- NbTiS₄ (P2/m, no. 10): r2SCAN+rVV10 (remark: doubtful: it includes the strain energy of another functional's geometry) E_mix (ref. TiS₂ and NbS₂, both P-3m1) 3.684 meV/atom